First-principles data

| Compound | Symmetry | Method | Average bond length from Cl to its 2 closest atoms [Å] | Average bond length from Br to its 2 closest atoms [Å] |
|---|---|---|---|---|
| Br1 Cl8 Cs3 Mg3 | Cm, No. 8 | r2SCAN | 2.506 | 2.684 |
| In4N3BrCl2 | Cm | PBEsol | 2.619 | 2.848 |